| crystal | space group | functional | formation energy from the elements [eV/atom] |
|---|---|---|---|
| NiCu | C2/m | DFT-PBE | 0.0 |